{"compound": "hydroxylated monoclinic HfO2(-111), with 2.3 terminal OH, 2.3 bridging OH and 2.3 H2O per nm²", "system": "one impact of a neutral 25 eV Ar atom, incident along the normal, on a line that passes 1.16 Å from H 0.2 Å above the top and 1.18 Å from O 0.3 Å below the top, slab at 0 K, depths below the host's highest atom, negative above it", "method": "r²SCAN molecular dynamics", "remark": "one trajectory, not a mean", "projectile depth d(t = 129.5 fs) [Å]": -1.56}
{"compound": "Cl/Si(100)-(2×1) (two Cl per dimer, one on each atom)", "system": "one impact of a neutral 75 eV Ar atom, incident along the normal, aimed at a point 0.1 Å from the highest Si atom, on a line that passes 0.75 Å from Cl 1.9 Å above the top and 0.10 Å from Si at the top, slab at 0 K, depths below the host's highest atom, negative above it", "method": "r²SCAN molecular dynamics", "remark": "one trajectory, not a mean", "projectile depth d(t = 0.7 fs) [Å]": -5.51, "projectile depth d(t = 4.1 fs) [Å]": -4.86, "projectile depth d(t = 7.5 fs) [Å]": -4.21, "projectile depth d(t = 11 fs) [Å]": -3.56, "projectile depth d(t = 14.8 fs) [Å]": -2.92, "projectile depth d(t = 15.7 fs) [Å]": -2.80}
{"compound": "clean Ru(0001)", "system": "one impact of a neutral 50 eV Ar atom, incident along the normal, on a line that passes 1.49 Å from Ru at the top and 1.54 Å from Ru at the top, slab at 0 K, depths below the host's highest atom, negative above it", "method": "r²SCAN molecular dynamics", "remark": "one trajectory, not a mean", "projectile depth d(t = 29 fs) [Å]": 0.04, "projectile depth d(t = 86 fs) [Å]": 1.57, "projectile depth d(t = 155.6 fs) [Å]": -0.41, "projectile depth d(t = 220.6 fs) [Å]": -3.03, "projectile depth d(t = 261.3 fs) [Å]": -4.97}
{"compound": "(0001) surface of α-quartz SiO2 with 9.7 geminal silanols per nm², after 9.7 OH/nm² have been substituted by Cl", "system": "one impact of a neutral 50 eV Ar atom, incident along the normal, aimed at a point 0.1 Å from the highest Si atom, on a line that passes 1.31 Å from Cl 1.5 Å above the top and 0.10 Å from Si at the top, slab at 0 K, depths below the host's highest atom, negative above it", "method": "r²SCAN molecular dynamics", "remark": "one trajectory, not a mean", "projectile depth d(t = 28.1 fs) [Å]": -1.34, "projectile depth d(t = 30.6 fs) [Å]": -1.19, "projectile depth d(t = 51.4 fs) [Å]": -1.02, "projectile depth d(t = 96.8 fs) [Å]": -2.08, "projectile depth d(t = 119.3 fs) [Å]": -2.65, "projectile depth d(t = 166.5 fs) [Å]": -3.84}
{"compound": "O/Mo(110) (2×1), θ = 0.5 ML, threefold-hollow adsorption", "system": "one impact of a neutral 50 eV Ar atom, incident at 55° from the normal, on a line that passes 1.28 Å from O 1.1 Å above the top and 1.56 Å from Mo at the top, slab at 0 K, depths below the host's highest atom, negative above it", "method": "r²SCAN molecular dynamics", "remark": "one trajectory, not a mean", "projectile depth d(t = 0.8 fs) [Å]": -4.12, "projectile depth d(t = 5 fs) [Å]": -3.74, "projectile depth d(t = 9.2 fs) [Å]": -3.37, "projectile depth d(t = 13.4 fs) [Å]": -3.00, "projectile depth d(t = 17.7 fs) [Å]": -2.66, "projectile depth d(t = 22.1 fs) [Å]": -2.38}
{"compound": "clean β-Si3N4 (0001) surface after reconstruction", "system": "one impact of a neutral 25 eV O atom, incident along the normal, aimed at a point 0.1 Å from the highest Si atom, on a line that passes 0.10 Å from Si 0.6 Å below the top and 1.66 Å from N at the top, slab at 0 K, depths below the host's highest atom, negative above it", "method": "r²SCAN molecular dynamics", "remark": "one trajectory, not a mean", "projectile depth d(t = 0.5 fs) [Å]": -2.81, "projectile depth d(t = 4.1 fs) [Å]": -2.18, "projectile depth d(t = 7.7 fs) [Å]": -1.55, "projectile depth d(t = 11.3 fs) [Å]": -0.92, "projectile depth d(t = 14.9 fs) [Å]": -0.42, "projectile depth d(t = 18.8 fs) [Å]": -0.50}
{"compound": "single free-standing layer of hexagonal BN", "system": "one impact of a neutral 25 eV Ar atom, incident along the normal, on a line that passes 0.08 Å from N at the top and 1.38 Å from B at the top, slab at 0 K, depths below the host's highest atom, negative above it", "method": "r²SCAN molecular dynamics", "remark": "one trajectory, not a mean", "projectile depth d(t = 1.2 fs) [Å]": -3.37, "projectile depth d(t = 7.1 fs) [Å]": -2.72, "projectile depth d(t = 13 fs) [Å]": -2.08, "projectile depth d(t = 20.6 fs) [Å]": -1.41, "projectile depth d(t = 42.1 fs) [Å]": -0.76, "projectile depth d(t = 82.1 fs) [Å]": -0.97}
{"compound": "clean Cu(111)", "system": "one impact of a neutral 50 eV Ar atom, incident at 30° from the normal, on a line that passes 0.44 Å from Cu at the top and 1.77 Å from Cu at the top, slab at 0 K, depths below the host's highest atom, negative above it", "method": "r²SCAN molecular dynamics", "remark": "one trajectory, not a mean", "projectile depth d(t = 0.8 fs) [Å]": -3.90, "projectile depth d(t = 5 fs) [Å]": -3.33, "projectile depth d(t = 9.2 fs) [Å]": -2.77, "projectile depth d(t = 13.4 fs) [Å]": -2.21, "projectile depth d(t = 17.7 fs) [Å]": -1.65, "projectile depth d(t = 22.5 fs) [Å]": -1.15}
{"compound": "bare W(100)", "system": "one impact of a neutral 25 eV He atom, incident along the normal, on a line that passes 1.18 Å from W at the top and 1.79 Å from W at the top, slab at 0 K, depths below the host's highest atom, negative above it", "method": "r²SCAN molecular dynamics", "remark": "one trajectory, not a mean", "projectile depth d(t = 0.4 fs) [Å]": -3.27, "projectile depth d(t = 2.3 fs) [Å]": -2.62, "projectile depth d(t = 4.1 fs) [Å]": -1.97, "projectile depth d(t = 6 fs) [Å]": -1.32, "projectile depth d(t = 8 fs) [Å]": -0.68, "projectile depth d(t = 10.3 fs) [Å]": -0.06}
{"compound": "bare a-InGaZnO4", "system": "one impact of a neutral 5 eV Cl atom, incident along the normal, aimed at a point 0.1 Å from the highest In atom, on a line that passes 1.69 Å from O at the top and 0.10 Å from In 1.2 Å below the top, slab at 0 K, depths below the host's highest atom, negative above it", "method": "r²SCAN molecular dynamics", "remark": "one trajectory, not a mean; a learned potential made the glass", "projectile depth d(t = 91.3 fs) [Å]": -1.57, "projectile depth d(t = 130.3 fs) [Å]": -2.19, "projectile depth d(t = 171.7 fs) [Å]": -2.68}
{"compound": "Si0.5Ge0.5(100)-(2×1), with one Cl on each dimer atom", "system": "one impact of a neutral 35 eV Ar atom, incident along the normal, aimed at a point 0.1 Å from the highest atom, which is Cl, on a line that passes 0.10 Å from Cl 2.0 Å above the top and 0.75 Å from Ge at the top, slab at 0 K, depths below the host's highest atom, negative above it", "method": "r²SCAN molecular dynamics", "remark": "one trajectory, not a mean", "projectile depth d(t = 1 fs) [Å]": -5.71, "projectile depth d(t = 6 fs) [Å]": -5.06, "projectile depth d(t = 11 fs) [Å]": -4.41, "projectile depth d(t = 16.2 fs) [Å]": -3.76, "projectile depth d(t = 21.4 fs) [Å]": -3.27, "projectile depth d(t = 25.9 fs) [Å]": -3.08}